Computed values

Eu3Pd4As4 (Pmmm) by r²SCAN -> net magnetization 0.00 μB/atom
InVSe3 (P21/m) by r²SCAN -> net magnetization 0.00 μB/atom
Tl2Cr2GeSe6 (C2/m) by r²SCAN+rVV10 -> net magnetization 0.00 μB/atom
Na2PuF6 (Immm) by r²SCAN+U -> net magnetization 0.00 μB/atom
Hg2NiPoO6 (R-3) by r²SCAN+U -> net magnetization 0.00 μB/atom
Na2YPaS4 (P2/m) by r²SCAN -> net magnetization 0.00 μB/atom
Sr2Eu2P2O (I4/mmm) by r²SCAN+rVV10 -> net magnetization 2.00 μB/atom
TiWCo6 (Cmmm) by r²SCAN -> net magnetization 0.46 μB/atom